Within GGA-PBEsol, Sb2S5 [Fdd2, No. 43] is found to have a hole effective mass (harmonic mean over directions) of 1.417 mₑ, a G_VRH of 2.77 GPa, a Hill Young's modulus EH of 7.27 GPa, a Voigt-Reuss-Hill Poisson ratio ν_VRH of 0.309 and a speed of sound (longitudinal, polycrystalline) of 1.946 km/s.